At the SevenNet-l3i5 (machine-learned potential) level, orthorhombic ordered NbPd2In0.5Ga0.5 (Pmmm, no. 47) shows a formation energy of -0.3 eV per atom.